First-principles data

We ran SevenNet-l3i5 (machine-learned potential) on SrCaHf2O6 (Fm-3m) and found that its mean atomic volume is 14.0 Å^3/atom.
We ran PET-OMAD-S (machine-learned potential) on ordered W0.5Mo1.5N (P-4m2, No. 115) (P-4m2 order with 50% unlike pairs) and found that its mean atomic volume is 11.8 Å^3/atom.
When AlB7As8 (Imm2, No. 44) is calculated with GFN1-xTB (tight binding) (remark: doubtful: it relaxed to a cell whose proportions differ from the given one's by over 8%), the mean atomic volume is 16.0 Å^3/atom.
We ran PET-OMat-S (machine-learned potential) on AuCdSn2 (P-3m1) (+1.5% biaxial strain in the (10-10) plane) and found that its mean atomic volume is 27.0 Å^3/atom.